La-Ir compound La<sub>4</sub>Ir<sub>11</sub> (P-3m1), (01-11) surface plane by r2SCAN+rVV10 → surface energy σ 2.22 J/m^2
zirconium tantalum nitride Zr<sub>3</sub>TaN<sub>4</sub> (P4/mmm) by r2SCAN meta-GGA → ΔH<sub>f</sub> -1.69 eV/atom
sodium copper oxide NaCuO<sub>2</sub> (C2/m) by r2SCAN+U → net magnetic moment μ 0.00 μB/atom
TiSi2O6 (Fdd2) by HSE06 hybrid DFT → calculated energy gap 6.32 eV
magnesium beryllium tin telluride Mg<sub>3</sub>Be<sub>8</sub>SnTe<sub>12</sub> (P1) by HSEsol → ΔH<sub>f</sub> -0.52 eV/atom
cadmium aluminum bromide CdAl<sub>2</sub>Br<sub>8</sub> (Pc) by HSE06 hybrid DFT → calculated energy gap 4.41 eV
potassium copper sulfide K<sub>3</sub>CuS<sub>2</sub> (I4<sub>1</sub>32) by r2SCAN meta-GGA → bulk modulus B<sub>0</sub> 17 GPa
AgIn7Ga24O48 (P1) by HSE06 hybrid DFT → ρ 6.10 g/cc
aluminum selenide Al<sub>2</sub>Se<sub>3</sub> (Imm2), (0 1 1) surface plane by r2SCAN meta-GGA → surface energy σ 0.52 J/m^2
ordered Zn<sub>2</sub>PBr<sub>0.5</sub>Cl<sub>0.5</sub> (I-42m) by r2SCAN+rVV10 → bulk modulus B<sub>0</sub> 54 GPa
monoclinic GaWO4F (C2/c) by r2SCAN meta-GGA → ΔH<sub>f</sub> -2.33 eV/atom
aluminum oxide Al<sub>9</sub>O<sub>14</sub> (C2/m) by r2SCAN meta-GGA → bulk modulus B<sub>0</sub> 190 GPa
Sc<sub>3</sub>ThHfCN<sub>4</sub>(1 0 0) surface (C2/m) by r2SCAN meta-GGA → WF 1.66 eV
cesium magnesium antimonide CsMgSb (P4/nmm) by r2SCANh → calculated minimum vertical gap between the valence and conduction bands 1.64 eV, bandgap calculated with spin–orbit coupling (SOC) 1.36 eV, ρ 4.23 g/cc, E<sub>hull</sub> (compound itself excluded from the hull) -108 meV atom⁻¹
Cu2GaAlTe4 (I-4), interstitial H by r2SCAN+rVV10, against HSE06's band edges → depth of the donor charge transition level from the CBM 1.05 eV, acceptor level above the VBM 0.54 eV, distance of the deepest charge transition level from the closer band edge 0.54 eV, ΔE<sub>form</sub>(H_i, q = +1) at the VBM 1.48 eV
KV<sub>2</sub>Mo<sub>2</sub>O<sub>8</sub>(AsO<sub>4</sub>) (P-1) by r2SCAN+rVV10 → ρ 3.74 g/cc, E<sub>hull</sub> (compound itself excluded from the hull) 57 meV atom⁻¹, atomization energy per atom 5.52 eV/atom
tantalum gold nitride Ta<sub>6</sub>Au<sub>3</sub>N<sub>2</sub> (C2/m), (0 0 1) surface plane, slab: large by RPBE → energy of adsorption of CO (GGA-RPBE) -0.29 eV
Ag2BeSiTe4 (I-4) by r2SCAN meta-GGA → r2SCAN electronic dielectric constant 9.01
Hf12PbGe4C6Bi (P-6) by DFT-LDA → bulk modulus B<sub>0</sub> 163 GPa
La-Ta-Ru compound LaTa<sub>2</sub>Ru<sub>3</sub> (P4/mmm) by DFT (PBEsol) → net magnetic moment μ 0.00 μB/atom
Co<sub>2</sub>MoO<sub>4</sub>(TeO<sub>3</sub>) (R3) by r2SCAN+U+rVV10 → bulk modulus B<sub>0</sub> 42 GPa
Cs<sub>2</sub>TeO<sub>4</sub> (Pnma) by HSE06 hybrid DFT → calculated minimum vertical gap between the valence and conduction bands 4.92 eV, bandgap calculated with spin–orbit coupling (SOC) 4.93 eV
RbCa23BiZr3O32 (Fmm2) by r2SCAN0 → ρ 3.78 g/cc, E<sub>hull</sub> (compound itself excluded from the hull) 32 meV atom⁻¹
Fe-Au compound FeAu (P4/nmm) by r2SCAN meta-GGA → ρ 14.07 g/cc, E<sub>hull</sub> (compound itself excluded from the hull) 49 meV atom⁻¹, atomization energy per atom 3.98 eV/atom, DOS(E<sub>F</sub>) 0.69 per eV per atom